Computed values

Formula & Space group & System & Method & Result \\
\hline
FeNiP & P-62m & [11-20]–[0001] shear strain: +3.6% & r²SCAN & ⟨d_NN⟩ 2.254 Å; shortest Ni–neighbor distance in the first coordination shell 2.193 Å; longest Ni bond length in the first coordination shell 2.305 Å \\
MnAu5 & P-62m & [0001]–[1-100] shear strain: +2.25% & r²SCAN & ⟨d_NN⟩ 2.853 Å; shortest Mn–neighbor distance in the first coordination shell 2.862 Å; longest Mn bond length in the first coordination shell 2.928 Å \\
MgGePAs & I212121 & at the lattice parameters of MgSnPAs & r²SCAN & ⟨d_NN⟩ 2.513 Å; mean Ge-site bond distance (CN = 4) 2.477 Å \\
Cd3Zn3SeTe5 & P3m1 & +3% uniaxial strain along [0001], other dimensions held & HSE06 & ⟨d_NN⟩ 2.717 Å; shortest Zn–neighbor distance in the first coordination shell 2.515 Å; longest Zn bond length in the first coordination shell 2.720 Å \\
In2GeI4 & C2/m & at the lattice parameters of In2SnI4 & PBEsol & ⟨d_NN⟩ 3.089 Å; mean Ge-site bond distance (CN = 6) 3.037 Å \\
Ni3Pb & Pm-3m & at the lattice parameters of Pt3Pb & r²SCAN & ⟨d_NN⟩ 2.894 Å; mean Ni-site bond distance (CN = 12) 2.894 Å \\
TiNbCN & P-3m1 & at the lattice parameters of TiMoCN & r²SCAN & ⟨d_NN⟩ 2.143 Å; mean Nb-site bond distance (CN = 6) 2.225 Å \\
Cd3HgS2Se2 & R3m & (10-10) plane strained biaxially by +3%, remaining dimensions unchanged & r²SCAN & ⟨d_NN⟩ 2.634 Å; shortest Cd–neighbor distance in the first coordination shell 2.598 Å; longest Cd bond length in the first coordination shell 2.722 Å \\
ScCa2BiO6 & R3 & [0001]–[11-20] shear strain: +3.38% & r²SCAN & ⟨d_NN⟩ 2.117 Å; shortest Ca–neighbor distance in the first coordination shell 2.313 Å; longest Ca bond length in the first coordination shell 2.504 Å \\
ZrNb2Te6 & P-31m & at the lattice parameters of ZrTi2Te6 & rVV10 & ⟨d_NN⟩ 2.871 Å; mean Nb-site bond distance (CN = 6) 2.866 Å \\
SrIrNiP2 & I-4m2 & at the lattice parameters of CaIrNiP2 & PBEsol & ⟨d_NN⟩ 2.454 Å; mean Sr-site bond distance (CN = 16) 3.053 Å \\
Rb2SrOsO6 & Fm-3m & at the lattice parameters of K2SrOsO6 & PBEsol & ⟨d_NN⟩ 2.150 Å; mean Rb-site bond distance (CN = 12) 3.038 Å \\